{"formula": "Co2CrGa", "sg": "P4/mmm", "xc": "r2SCAN meta-GGA", "number of electrons in occupied 4p states per Ga atom": 2.5, "gallium 4p band centre (filled states only, Fermi level at zero) [eV]": -4.20}
{"formula": "Nb3WMn8", "sg": "P3m1", "xc": "r2SCAN meta-GGA", "number of electrons in occupied 4d states per Nb atom": 4.4, "niobium 4d band centre (filled states only, Fermi level at zero) [eV]": -2.08, "number of electrons in occupied 5d states per W atom": 5.1, "tungsten 5d band centre (filled states only, Fermi level at zero) [eV]": -2.14, "number of electrons in occupied 3d states per Mn atom": 5.7, "manganese 3d band centre (filled states only, Fermi level at zero) [eV]": -2.89}
{"formula": "C5H11F3N2", "sg": "P-1", "xc": "r2SCAN+rVV10", "number of electrons in occupied 2p states per C atom": 2.9, "band center ε_2p − E_VBM of occupied C states [eV]": -4.72, "number of electrons in occupied 1s states per H atom": 0.6, "band center ε_1s − E_VBM of occupied H states [eV]": -5.66, "number of electrons in occupied 2p states per N atom": 3.1, "band center ε_2p − E_VBM of occupied N states [eV]": -5.72}
{"formula": "Sr2Ag4SnSb3", "sg": "P-4m2", "xc": "r2SCAN+rVV10", "number of electrons in occupied 4d states per Ag atom": 9.8, "silver 4d band centre (filled states only, Fermi level at zero) [eV]": -5.05, "number of electrons in occupied 5s states per Sn atom": 1.7, "tin 5s band centre (filled states only, Fermi level at zero) [eV]": -6.88, "number of electrons in occupied 5p states per Sn atom": 3.0, "tin 5p band centre (filled states only, Fermi level at zero) [eV]": -2.89}
{"formula": "CaSbO2At", "sg": "Cmcm", "xc": "r2SCAN meta-GGA", "number of electrons in occupied 5s states per Sb atom": 1.6, "band center ε_5s − E_VBM of occupied Sb states [eV]": -6.91, "number of electrons in occupied 5p states per Sb atom": 1.6, "band center ε_5p − E_VBM of occupied Sb states [eV]": -4.29, "number of electrons in occupied 2p states per O atom": 5.1, "band center ε_2p − E_VBM of occupied O states [eV]": -3.85}
{"formula": "SrPd2SnBi", "sg": "P4/nmm", "xc": "r2SCAN meta-GGA", "number of electrons in occupied 6s states per Bi atom": 1.7, "bismuth 6s band centre (filled states only, Fermi level at zero) [eV]": -11.37, "number of electrons in occupied 6p states per Bi atom": 3.7, "bismuth 6p band centre (filled states only, Fermi level at zero) [eV]": -2.99}
{"formula": "LiHfCoSn", "sg": "F-43m", "xc": "r2SCAN meta-GGA", "number of electrons in occupied 5d states per Hf atom": 3.3, "band center ε_5d − E_VBM of occupied Hf states [eV]": -1.85, "number of electrons in occupied 3d states per Co atom": 8.0, "band center ε_3d − E_VBM of occupied Co states [eV]": -1.17, "number of electrons in occupied 5s states per Sn atom": 1.2, "band center ε_5s − E_VBM of occupied Sn states [eV]": -8.10}
{"formula": "AlSiO3(OH)", "sg": "P21/c", "xc": "r2SCAN meta-GGA", "number of electrons in occupied 2p states per O atom": 5.1, "band center ε_2p − E_VBM of occupied O states [eV]": -3.27}
{"formula": "SrDy2CuO5", "sg": "Pnma", "xc": "r2SCAN+U", "number of electrons in occupied 5d states per Dy atom": 1.3, "band center ε_5d − E_VBM of occupied Dy states [eV]": -2.82, "number of electrons in occupied 3d states per Cu atom": 9.2, "band center ε_3d − E_VBM of occupied Cu states [eV]": -3.55, "number of electrons in occupied 2p states per O atom": 5.0, "band center ε_2p − E_VBM of occupied O states [eV]": -2.07}
{"formula": "LaPd2Sb", "sg": "R-3m", "xc": "r2SCAN meta-GGA", "number of electrons in occupied 5s states per Sb atom": 1.5, "antimony 5s band centre (filled states only, Fermi level at zero) [eV]": -10.28, "number of electrons in occupied 5p states per Sb atom": 3.6, "antimony 5p band centre (filled states only, Fermi level at zero) [eV]": -3.51}
{"formula": "KPbHF6", "sg": "P1", "xc": "r2SCAN meta-GGA", "number of electrons in occupied 1s states per H atom": 0.3, "band center ε_1s − E_VBM of occupied H states [eV]": -5.81, "number of electrons in occupied 2p states per F atom": 5.6, "band center ε_2p − E_VBM of occupied F states [eV]": -1.16}
{"formula": "SrRuSn3", "sg": "I4mm", "xc": "r2SCAN meta-GGA", "number of electrons in occupied 4d states per Ru atom": 7.7, "ruthenium 4d band centre (filled states only, Fermi level at zero) [eV]": -1.91, "number of electrons in occupied 5s states per Sn atom": 1.5, "tin 5s band centre (filled states only, Fermi level at zero) [eV]": -7.19, "number of electrons in occupied 5p states per Sn atom": 2.7, "tin 5p band centre (filled states only, Fermi level at zero) [eV]": -2.61}
{"formula": "Pd9InSn2", "sg": "P4/mmm", "xc": "r2SCAN meta-GGA", "number of electrons in occupied 5s states per Sn atom": 1.4, "tin 5s band centre (filled states only, Fermi level at zero) [eV]": -7.50, "number of electrons in occupied 5p states per Sn atom": 2.4, "tin 5p band centre (filled states only, Fermi level at zero) [eV]": -4.17}
{"formula": "AgMgAlCl6", "sg": "P-31c", "xc": "r2SCAN meta-GGA", "number of electrons in occupied 4d states per Ag atom": 9.9, "band center ε_4d − E_VBM of occupied Ag states [eV]": -1.38, "number of electrons in occupied 3p states per Al atom": 1.5, "number of electrons in occupied 3p states per Cl atom": 5.6, "band center ε_3p − E_VBM of occupied Cl states [eV]": -2.55}
{"formula": "TiTa5Sn2", "sg": "P-4m2", "xc": "r2SCAN meta-GGA", "number of electrons in occupied 5p states per Sn atom": 3.0, "tin 5p band centre (filled states only, Fermi level at zero) [eV]": -3.53}
{"formula": "MgNiIn", "sg": "P2_1/m", "xc": "r2SCAN meta-GGA", "number of electrons in occupied 3d states per Ni atom": 9.0, "nickel 3d band centre (filled states only, Fermi level at zero) [eV]": -1.63, "number of electrons in occupied 5s states per In atom": 1.3, "indium 5s band centre (filled states only, Fermi level at zero) [eV]": -5.78, "number of electrons in occupied 5p states per In atom": 2.6, "indium 5p band centre (filled states only, Fermi level at zero) [eV]": -2.85}
{"formula": "LaPd2InGa2", "sg": "P-3m1", "xc": "r2SCAN meta-GGA", "number of electrons in occupied 4p states per Ga atom": 2.1, "gallium 4p band centre (filled states only, Fermi level at zero) [eV]": -2.63}
{"formula": "RbCa(CO3)F", "sg": "P-62m", "xc": "r2SCAN meta-GGA", "number of electrons in occupied 4p states per Rb atom": 6.0, "band center ε_4p − E_VBM of occupied Rb states [eV]": -9.27, "number of electrons in occupied 2p states per C atom": 1.4, "band center ε_2p − E_VBM of occupied C states [eV]": -5.91, "number of electrons in occupied 2p states per O atom": 4.9, "band center ε_2p − E_VBM of occupied O states [eV]": -3.10}
{"formula": "TaNbNiP", "sg": "P2_1/m", "xc": "r2SCAN meta-GGA", "number of electrons in occupied 3p states per P atom": 3.7, "phosphorus 3p band centre (filled states only, Fermi level at zero) [eV]": -5.39}
{"formula": "Zn2GeSe4", "sg": "I-42m", "xc": "r2SCAN meta-GGA", "number of electrons in occupied 3d states per Zn atom": 10, "band center ε_3d − E_VBM of occupied Zn states [eV]": -6.34, "number of electrons in occupied 4s states per Ge atom": 1.3, "band center ε_4s − E_VBM of occupied Ge states [eV]": -9.54, "number of electrons in occupied 4p states per Ge atom": 2.3, "number of electrons in occupied 4p states per Se atom": 4.8}
{"formula": "AgPtAuF6", "sg": "P-31c", "xc": "r2SCAN meta-GGA", "number of electrons in occupied 4d states per Ag atom": 9.9, "band center ε_4d − E_VBM of occupied Ag states [eV]": -1.21, "number of electrons in occupied 5d states per Pt atom": 7.4, "band center ε_5d − E_VBM of occupied Pt states [eV]": -4.13, "number of electrons in occupied 5d states per Au atom": 9.8, "band center ε_5d − E_VBM of occupied Au states [eV]": -0.96}
{"formula": "MgO (magnesia)", "sg": "R-3m", "xc": "r2SCAN meta-GGA", "number of electrons in occupied 2p states per O atom": 5.5, "band center ε_2p − E_VBM of occupied O states [eV]": -1.90}
{"formula": "C16H16CuN4O8", "sg": "P-1", "xc": "r2SCAN+rVV10", "number of electrons in occupied 2p states per N atom": 3.6, "band center ε_2p − E_VBM of occupied N states [eV]": -6.39, "number of electrons in occupied 1s states per H atom": 0.5, "band center ε_1s − E_VBM of occupied H states [eV]": -7.58, "number of electrons in occupied 3d states per Cu atom": 9.2, "band center ε_3d − E_VBM of occupied Cu states [eV]": -2.82}
{"formula": "C11H13CrNO5S", "sg": "P-1", "xc": "r2SCAN+rVV10", "number of electrons in occupied 2p states per C atom": 2.6, "band center ε_2p − E_VBM of occupied C states [eV]": -5.95, "number of electrons in occupied 2p states per O atom": 4.4, "band center ε_2p − E_VBM of occupied O states [eV]": -6.36, "number of electrons in occupied 3p states per S atom": 3.8, "band center ε_3p − E_VBM of occupied S states [eV]": -3.76}